DFT results

Compound, Symmetry, System, Theory, Result, experiment
body-centered cubic niobium, -, "(110) slab, 9.4 Å thick film", MEAM (force field), surface energy 2.3 J m-2, "Nb (Im-3m): mean surface energy 2.1 J/m² (high temperature, near melting point)"
AlGaNAs, R3m, -, PBE, unit-cell edge length a 3.549 Å; unit-cell parameter c 18.25 Å; mass density 4.646 g/cm3; mean nearest-neighbour (NN) spacing 2.110 Å; closest atom–atom distance 1.997 Å, -
K (potassium), Im-3m, -, PBE, DOS within ~0.2 eV of EF 0.739 states/eV per atom; mean magnitude of the group velocity on the Fermi surface 8.365 10⁵ m/s, -
La3Si2, P4/mbm, -, MACE-MPA-0 (machine-learned potential), volume 28 Å3/atom, -
TiSi (titanium monosilicide), Cmmm, "Zr_Ti center, +1.2% biaxial strain in the (100) plane, 1/16 doping", PBEsol, unit-cell edge length a 3.610 Å; b 4.176 Å; unit-cell parameter c 3.831 Å; mean dopant-site bond length (CN = 12) 2.809 Å; ΔV/V (per-atom volumes) 1.095 %, -
GeP (germanium phosphide), C2/m, "2D sheet, 1 monolayer", PET-OMat-S+D3(BJ) (machine-learned potential), energy of cleavage 0.4 J m-2, -
SiGe2N4, P21/m, -, RPBE, hole effective mass (harmonic mean over directions) 1.520 m_0, -
A15 Nb3Sn, Pm-3n, "neutral Sn-on-Nb antisite, 32-atom cell, Nb-rich", r2SCAN, defect formation energy 1.3 eV, -